| Compound | Symmetry | Functional | Remark | Result |
|---|---|---|---|---|
| Li2CdSiS2Te2 | Fmm2 | TASK | doubtful | hole mass (harmonic mean over directions) 0.675 m_e |
| monoclinic Ag3 O6 Sc1 Y2 | C2/m | vdW-DF2 | doubtful | hole mass (harmonic mean over directions) 0.813 m_e |
| tetragonal Ag1 Bi1 F4 | I41/amd | MGGAC | doubtful | hole mass (harmonic mean over directions) 7.649 m_e |
| tetragonal Ba1 Ga2 Te4 | P4/nbm | PBEsol | doubtful: the gap is so narrow that the bands may be inverted | hole mass (harmonic mean over directions) 0.266 m_e |
| CdZn2S2Te | Imm2 | BEEF-vdW | - | hole mass (harmonic mean over directions) 0.549 m_e |
| Na2Ag2ThS4 | C2/m | r2SCAN | - | hole mass (harmonic mean over directions) 0.865 m_e |
| tetragonal Ge1 Mg2 Sb4 Si1 | I-4 | PBEsol | - | hole mass (harmonic mean over directions) 0.123 m_e; shear modulus (Hill average) 18.40 GPa; Young's modulus (Hill average) 48.57 GPa; elastic constant C11 65.61 GPa; elastic constant C12 35.67 GPa |
| trigonal Ag3 Rb1 Se2 | P-3m1 | MGGAC | - | hole mass (harmonic mean over directions) 0.612 m_e |
| Cu2CaGeTe4 | I-42m | LDA | doubtful | hole mass (harmonic mean over directions) 0.435 m_e |
| monoclinic Bi1 P1 S1 Te2 | P2/m | r2SCAN+D3(BJ) | doubtful: the gap is so narrow that the bands may be inverted | hole mass (harmonic mean over directions) 0.272 m_e |
| trigonal Al1 Ga4 In1 N6 | P3m1 | mBEEF | - | hole mass (harmonic mean over directions) 0.672 m_e |
| monoclinic Ag2 La2 S1 Se5 Sr2 | C2/m | PBEsol+D3(BJ) | - | hole mass (harmonic mean over directions) 0.401 m_e |
| trigonal Ca2 O3 Sr1 | P-3m1 | rSCAN | - | hole mass (harmonic mean over directions) 0.878 m_e |
| monoclinic Br3 I1 O2 Sr4 | Cm | r2SCAN+D3(BJ) | doubtful | hole mass (harmonic mean over directions) 2.211 m_e |
| tetragonal Ag1 La1 O8 W2 | I-4 | r2SCAN | doubtful | hole mass (harmonic mean over directions) 6.378 m_e |
| monoclinic S4 Si1 Te1 | P2/m | r2SCAN+D3(BJ) | - | hole mass (harmonic mean over directions) 0.316 m_e |
| rhombohedral Bi2 S1 Sn2 Te4 | R3m | rVV10 | - | hole mass (harmonic mean over directions) 0.292 m_e; shear modulus (Hill average) 11.44 GPa; Young's modulus (Hill average) 30.63 GPa; elastic constant C11 56.84 GPa; elastic constant C12 25.64 GPa |
| CrTiSi3C5 | P3m1 | r2SCAN | doubtful | hole mass (harmonic mean over directions) 0.523 m_e |
| SrAl2P2 | P63/mmc | optPBE-vdW | - | hole mass (harmonic mean over directions) 0.212 m_e |
| orthorhombic Lu1 Nb1 O4 | Pban | MVS | doubtful | hole mass (harmonic mean over directions) 1.900 m_e |
| rhombohedral Cd1 Mg3 S3 Se1 | R3m | r2SCAN | - | hole mass (harmonic mean over directions) 0.582 m_e |
| monoclinic Cs2 H6 K1 N3 | Cm | LDA | doubtful | hole mass (harmonic mean over directions) 3.399 m_e |
| MgZnSi2Sb4 | I-4 | N12 | - | hole mass (harmonic mean over directions) 0.117 m_e |
| orthorhombic O3 Pt1 Sr1 | Imma | PBEsol | doubtful: the gap is so narrow that the bands may be inverted | hole mass (harmonic mean over directions) 1.691 m_e |